[PBEsol ΔSCF on HSE06 geometries] o-Hf0.5Zr0.5O2(100) on a-SiO2, Hf atom (bonded to 7 O at 2.05 to 2.27 Å; 2.7 Å from the defect's centre; 4.0 Å into the orthorhombic Hf0.5Zr0.5O2 from the interface) at interstitial H (charge +1; 4.0 Å into the orthorhombic Hf0.5Zr0.5O2 from the interface) in a stack (remark: atoms' shifts narrowly missed their lab check; one small model of the interface; the alloy is an ordered stand-in; the frozen core made Hf's shifts 21% too large in test molecules): Hf 4f CLS vs. the same atom with the defect absent = 0.18 eV, Hf 4f core-level shift in the initial-state approximation, with respect to the same atom in the absence of the defect = 0.19 eV, core-hole screening contribution to the Hf 4f shift with respect to the same atom in the absence of the defect = -0.01 eV
[r2SCAN ΔSCF] monoclinic hafnium dioxide, Na_Hf, charge -3, atom: Hf with 7 O at 1.97 to 2.32 Å, 3.2 Å from the defect (remark: such values missed their lab check, which had only other elements; the frozen core may make Hf's shifts 10 to 20% too large): Hf 4f XPS chemical shift relative to the defect-free host = -0.90 eV, initial-state contribution to the Hf 4f core-level shift relative to the perfect crystal = -0.90 eV, final-state term of the Hf 4f CLS (referenced to the defect-free bulk) = 0.00 eV
[r2SCAN ΔSCF] amorphous HfO2 between TiN(001) electrodes with 5.2 more O per nm², Hf atom (bonded to 5 O at 1.89 to 2.12 Å; 3.5 Å from the defect's centre; 3.4 Å into the amorphous HfO2 from the electrode's outer plane) at La on Hf's site (2.9 Å into the amorphous HfO2 from the electrode's outer plane) in a stack (remark: atoms' shifts narrowly missed their lab check; one small model of the interface; the stack has a lower, rebuilt form; includes a wider rearrangement of the stack; atoms move off their sites; the shift's zero is unsure by a few tenths of an eV; the frozen core made Hf's shifts 21% too large in test molecules): shift in the hafnium 4f core-electron binding energy from its mean between 3 and 5.5 Å from the metal in defect-free amorphous HfO2 = -0.77 eV
[HSE06 ΔSCF] a-HfO2-coated a-SiO2 (model structure 2), Hf atom (bonded to 6 O at 2.00 to 2.47 Å; 3.4 Å into the amorphous HfO2 from the interface) in a stack (remark: atoms' shifts narrowly missed their lab check; one small model of the interface; the frozen core made Hf's shifts 21% too large in test molecules): Hf 4f core-level shift with respect to the mean binding energy in the a-HfO2 interior = 0.49 eV
[PBEsol ΔSCF on r2SCAN geometries] HfZrO4 (hafnium zirconate) [#7], Si_Hf-N_O pair, polar orthorhombic phase, Hf and Zr in alternate (001) planes, charge -1, on the O site with 2 Hf at 2.12 to 2.24 Å and 2 Zr at 2.15 to 2.26 Å, atom: Hf with 6 O at 2.03 to 2.29 Å and 1 N at 2.23 Å, 2.2 Å from the defect (remark: such values missed their lab check, which had only other elements; the frozen core may make Hf's shifts 10 to 20% too large): Hf 4f XPS chemical shift relative to the defect-free host = -0.44 eV
[r2SCAN ΔSCF on HSE06 geometries] amorphous HfO2 on amorphous Al2O3, Hf atom (bonded to 6 O at 1.98 to 2.65 Å and 1 Al at 2.90 Å; 1.8 Å from the defect's centre; 0.3 Å into the amorphous HfO2 from the interface) at an O vacancy (charge 0; 0.5 Å into the amorphous Al2O3 from the interface) in a stack (remark: atoms' shifts narrowly missed their lab check; one small model of the interface; the frozen core made Hf's shifts 21% too large in test molecules): Hf 4f CLS vs. the same atom with the defect absent = -0.61 eV